bare (100)-oriented MgO surface, ordered monolayer of C6H6O (R-OH → RO* + H*, R = phenyl, H* on a surface anion), 2-molecule cell, 3.25 molecules/nm² by rev-vdW-DF2 (remark: not checked against measurements; protons moved, so the layer isn't quite the equation's product) -> monolayer formation energy per molecule from the uncoated substrate and the vapor (negative values favorable) -1.16 eV, areal reaction energy ΔE/A (uncoated surface and gas as reference, ΔE < 0 favorable) -3.8 eV/nm²
HfO2(-111) (monoclinic, hydroxylated, terminal OH 2.3/nm², bridging OH 2.3/nm²), band of the antisymmetric In-C stretch of CH3 bonded to In (one mode per cell) at the reacting site after the step O-H* + InMe3 → O-InMe2* + CH4, in-plane cell area of 1.3 nm² by PBEsol (remark: not checked against measurements; another conformer than in r2SCAN+rVV10; noisy force constants; the product may have lower forms) -> IR intensity per cell from the dynamic dipole normal to the surface 0.1 km/mol
Mo30Si45C25 in the amorphous state, quenched from the melt, no thermal motion by LDA + Kubo-Greenwood on PBEsol geometries (remark: the same calculation in r2SCAN missed its lab check on glasses; the true value may be far higher, owing to localization; glasses richer in Si come out far too low; some light atoms bonded to each other; a learned potential made the glass) -> ρ_res 288 μΩ·cm
TaB2 (space group P6/mmm), Pt on B's site by optB86b-vdW on r2SCAN geometries (remark: not checked against measurements) -> defect formation energy of dissolved Pt, chemical potentials fixed by bulk Pt and bulk B 1.90 eV
F- and NH-terminated amorphous Si3N4 (4.3 and 4.3 per nm², respectively), surface Si atom (bonded to 4 N, and to O of the adsorbate; 1.6 Å below the adsorbate-free surface's top heavy atom) beside intact adsorbed MeOH, adsorbed at an areal density of 0.86/nm² by PBEsol ΔSCF on r2SCAN+rVV10 geometries (remark: its lab check passed, but had no case like this; one small patch, and a learned potential made the glass; the surface is metastable, as it has a lower form) -> Si 2p3/2 binding energy (referenced to the vacuum level of the adsorbate-free surface, calibrated to one measured line) 106.98 eV, Si 2p3/2 core-level shift with respect to the substrate line 0.12 eV
H-covered Si(111) (one H on each first-layer Si) after incorporating 3.5 HF units per nm² of surface, recoil ejection of F from the surface, F recoil perpendicular to and away from the surface, site 0.28 Å below the outermost atom, 1 F–Si surface bond, cell area 1.15 nm², 0 K by PBEsol on r2SCAN geometries (remark: the same calculation in r2SCAN missed its lab check on differences between elements' cohesive energies) -> E_removal (neutral F to infinite separation, unrelaxed) 7.06 eV
gas-phase dissociative ionization e⁻ + Y(NMe2)2(OH) → Y(NMe2)(OH) + NMe2⁺ (rearranged) + 2 e⁻ by B2GP-PLYP-D3(BJ)//ωB97X-D3(BJ) (remark: not checked against measurements) -> thermochemical threshold Eth(0 K) 9.25 eV
an antiparallel bilayer of CdI2-type ZnBr2 on GaSe in AbbA CbA stacking, sites lettered from the bottom, anions in capitals, strained to a common lattice by HSE06 on r2SCAN+rVV10 geometries (remark: not checked against measurements) -> valence-band maximum (VBM) energy referenced to the upper vacuum level, at a fraction 0.21 of the path from Γ to K -6.219 eV, proportion of the valence-band-edge state localised in layer 1 from the bottom 96 %, proportion of the valence-band-edge state localised in layer 2 from the bottom 4 %, CB edge position (M point) vs. top vacuum level -3.310 eV, layer-projected weight of the conduction band minimum (CBM) on layer 1 from the bottom 68 %, layer-projected weight of the conduction band minimum (CBM) on layer 2 from the bottom 32 %